Computed values

formula	case	method	remark	log10 of the uptake rate on Mo(110) over that on SiOCH (250 °C)	log10 of the uptake rate on Mo(110) over that on SiOCH (350 °C)
adsorbate-free Mo(110) against model SiOCH (methylated a-SiO2, 2.8 Si-bound CH3 and 1.4 OH per square nanometre)	initial uptake of bis(ethylcyclopentadienyl)ruthenium after the inhibitor butanal (100 Pa; a layer with a one-molecule gap in each cell wherever it stays), precursor at 10 Pa	transition-state theory on r2SCAN+rVV10 (no better than guessing on published processes)	this method missed its lab check on sticking probabilities; first steps on ideal surfaces, not a film's selectivity; one patch of a glass that a learned potential made; the slab may have a lower form; this approach missed its lab check on selectivity; uptake on Mo(110) may be too high; uptake on SiOCH may be too high	3.5	2.1